Computed values

| Formula | Space group | Method | Average distance d_avg from Zn to the 8 nearest atoms [Å] |
|---|---|---|---|
| Ti2RuFe2IrZnGa | I212121 | GGA-PBEsol | 2.569 |